At the r²SCAN level, a Zn atom (neighbours O at 1.88, 1.92 and 2.05 Å; nearest metal Zn at 2.66 Å; 2.2 Å from the defect) at an O vacancy (charge +1; the missing O was bonded to 1 Ga and 2 Zn; nearest metals Ga at 1.9 Å, Zn at 2.2 Å, Zn at 2.3 Å, Zn at 3.3 Å and Zn at 3.4 Å) in a-Ga-Zn-O (cation ratio Ga:Zn = 1:2) (remark: a learned potential made the glass; this form is never the stable one in HSE06) shows an integrated s spin density within the atom's PAW sphere of 0.005 electrons, a p component of the local spin magnetization in the PAW sphere of 0.008 electrons and a d contribution to the atomic spin moment inside the PAW sphere of 0.008 electrons. At the transition-state theory on HSE06-D3(BJ)//r2SCAN+rVV10 level, the reaction [C2H3O2]* + WCl5 → Cl* + [C2H3O2]WCl4* at a full inhibitor layer of acetic acid (bound by AcOH + OH* → C2H3O2* + H2O; 5.4 per nm²), less one molecule per cell, on a-Al2O3 (7.2 OH/nm²) (1.11 nm² periodic slab, gas held at 10 Pa) (remark: not checked against measurements; from a constrained structure, not a true saddle; one patch of a glass that a learned potential made; the reference layer relaxed to a lower form; the slab has a lower form; with estimated vibrations) shows an Arrhenius activation energy at 400 °C, relative to the adsorbed state of 1.92 eV, a lg(k/s⁻¹) for the reaction starting from the adsorbed state, 400 °C of -1.1, a log kb (base 10, backward reaction, s⁻¹) at 400 °C of 7.9 and a log10 of the site-normalized forward reaction rate in s⁻¹ at 400 °C, treating the reaction as irreversible of -3.5. At the rev-vdW-DF2 on r2SCAN+rVV10 geometries level, the reaction Si-O + NH3 → Si-NH2 + H-O of one molecule with one Si-O bond in organosilica glass (SiCOH) with equimolar CH3 and Si (model composition Si22C22O33H66) (at a typical Si–O–Si linkage of 148°, breaking bond 1.63 Å, target Si bonded to 3 O and 1 C, leaving O to 2 Si) (remark: not checked against measurements; the glass is a bond-switching model) shows a reactant complex energy with respect to the isolated molecule and the empty glass of 0.03 eV. At the r²SCAN level, the (1 1 10)[1-10] symmetric tilt GB in C11b-structure WSi2 (remark: not checked against measurements) shows a GB energy of 2.403 J/m^2 and an excess volume per unit interface area of 0.30 Å. At the HSE06 on r2SCAN geometries level, an O atom (bonded to 2 Ga and 1 Zn; 2.31 Å from the defect) at interstitial H (charge +1; as a hydroxyl; nearest metals In at 2.5 Å, Zn at 2.5 Å, Zn at 2.7 Å, Zn at 2.7 Å and In at 2.7 Å) in a-InGaZnO4 model prepared by cooling at 270 K/ps (remark: such values missed their lab check; a learned potential made the glass) shows a ¹⁷O C_Q of 5.26 MHz. According to PBE0-D3(BJ)//ωB97X-D3(BJ), the gas-phase dissociative electron attachment e⁻ + Si(vinyl)4 → Si(vinyl)3 + C2H3⁻ (remark: not checked against measurements) has a thermochemical threshold Eth(0 K) of 3.35 eV. At the G0W0@r2SCAN + r2SCAN relaxation energies level, hydrogen on the nitrogen site (H_{N}) in alpha-Si3N4 (substitutional site 2a, coordination number 3 with Si ligands, mean bond length at the site 1.73 Å) (remark: a charge may not be stable; the host's gap may be too narrow; not converged with the cell's size; not checked against measurements) shows a (0/−1) defect level above the top of the valence band of 4.65 eV and a (−1/−2) defect level above the top of the valence band of 4.54 eV. According to PBEsol ΔSCF on r2SCAN+rVV10 geometries, a C atom (in C6H8Ru; bonded to 2 H and 2 C; one of 2 alike) of reacted (benzene)(1,3-cyclohexadiene)ruthenium (split into C6H8Ru (on Mo and O) and C6H6 (with no bond to the surface)) on Mo(110)-(2×1)-O (θ = 1/2, 3-fold hollow sites) (adsorbed at a surface density of 0.89 × 10¹⁴ per cm²) (remark: not checked against measurements; other products may be lower) has a core-level C 1s binding-energy shift (relative to C bonded to 2 H and 2 C in gaseous Ru(C6H6)(chd), after adding the adsorbate-free surface's work function) of 0.12 eV. According to RPBE//rev-vdW-DF2, *CH3C(CH2)CHC(CH3)CH2O → *CH3C(CH)CHC(CH3)CH2O + *H over Ru(10-11) has an ETS − EIS, with the adsorbed reactant as initial state of 0.56 eV. At the harmonic transition-state theory on rev-vdW-DF2 level, the reaction Rh(cyclo[CH2CH2CHCHCH2CHCHCH])(Cp)* → Rh(Cp)* + cyclo[CH2CH2CHCHCH2CHCHCH]* on Rh(111) (remark: this method missed its lab check on barriers; close to its periodic image, so may depend on the cell's size; DFT didn't follow the whole path; the saddle is mainly another motion than the bond's breaking) shows a log10 of the reverse rate constant in s⁻¹ at 300 °C, per site at unit coverages of 1.0. At the PBEsol on HSE06 geometries level, a Si dangling bond (backed by three Si, a centre of the Pb family) (charge 0; spin moment 1 μB; 1.0 Å into the Si from the interface; nearest its centre are Si at 0.0 Å, Si at 2.3 Å and Si at 2.4 Å) in a stack of nitrogen-containing SiO2 on the (001) surface of silicon (remark: atoms' shifts narrowly missed their lab check; one small model of the interface) shows an initial-state Si 2p BE with the defect minus that without it, for one atom 3.5 Å from the defect center of -0.01 eV, an initial-state O 1s BE with the defect minus that without it, for one atom 3.5 Å from the defect center of -0.04 eV, an initial-state N 1s BE with the defect minus that without it, for one atom 3.6 Å from the defect center of 0.03 eV, an initial-state Si 2p BE with the defect minus that without it, for one atom 3.6 Å from the defect center of 0.00 eV, a change in Si 2p binding energy on introducing the defect (initial-state model, 2-atom average at 3.8 Å from the defect centre) of 0.01 eV and a change in Si 2p binding energy on introducing the defect (initial-state model, 3-atom average at 3.9 Å from the defect centre) of 0.00 eV. At the ωB97M-V/C-PCM//B3LYP-D4 level, Ge-Si bond breaking by HF(aq) in SiGe modeled as a Ge(SiH3)F2-SiH3 cluster (3 more waters included explicitly, 1 mol dm⁻³ etchant, proceeds directly with no adduct) (remark: this method missed its lab check; ωB97M-V's barriers for Ge and SiGe are far above those from measured etch rates) shows an effective activation Gibbs energy at 25 °C (maximum rise above the lowest preceding minimum, reactants included) of 168.4 kJ mol⁻¹ and a log10 of the per-bond transition state theory rate in s⁻¹ at 25 °C in 1 M etchant of -16.7. According to r2SCAN+rVV10, the etch step (*Si)2(*SiH)GeH + F2(g) → (*Si)2GeHF + *SiHF (F2 breaking the Ge-Si dimer bond) on (100)-(2×1) Si0.5Ge0.5 with one H on each dimer atom (initial Ge site coordination: 1 H at 1.54 Å + 3 Si at 2.40/2.41/2.44 Å, A_cell = 1.22 nm²) (remark: one random arrangement of the alloy) has a ZPE correction to the reaction energy (separated reactants → product) of 0.08 eV. According to ωB97M-V//PBE0-D3(BJ), the gas-phase reaction Si(NEtMe)4 + NH3 → Si(NH2)(NEtMe)3 + HNEtMe (remark: not checked against measurements; the barrier from the reactants' complex may be much higher) has a one-step enthalpic barrier at 298 K, measured from the isolated reactants of 167.1 kJ mol⁻¹, a Gibbs free energy of activation at 298 K and 1 bar (one step, relative to separated reactants) of 221 kJ mol⁻¹, a Gibbs free energy of activation at 500 K and 1 bar (one step, relative to separated reactants) of 256 kJ mol⁻¹ and a Gibbs free energy of activation at 700 K and 1 bar (one step, relative to separated reactants) of 290 kJ mol⁻¹. At the r2SCAN-D4//ωB97X-D3(BJ) level, the dissociative (e,2e) reaction of gas-phase FeOF leading to neutral FeF and the O⁺ ion (remark: not checked against measurements; a ground state's spin is unsure) shows a thermochemical threshold Eth(0 K) of 18.59 eV. According to r2SCAN+rVV10, one Ne atom in a-SiO2 (normal density, bond-switching model) (at the bottleneck of one simulation cell, within a ring of 8 Si and 8 O, centered 2.15 Å from the nearest atom of the unperturbed glass, shortest contact Ne···O 2.43 Å) (remark: the glass is a bond-switching model) has a site-to-site jump distance across the barrier of 6.2 Å, a greatest start-to-end displacement of an atom of the glass matrix in the activated hop of 0.0 Å, a diffusion barrier of that individual hop from its less stable site, with coarser settings of 0.54 eV and an energy barrier for that single jump from its lower-energy side at coarser settings of 0.54 eV.